DFT results

crystal & symmetry & case & theory & result \\
\hline
CuWTi$_{2}$ & P4/mmm & - & DFT-PBEsol & atomic volume 15 Å^3/atom \\
PtZr$_{2}$Si$_{2}$ & P4/mbm & (100)-oriented surface, 9.5 Å thick layer & DFT-PBEsol & calculated E$_{g}$ 0.0 eV \\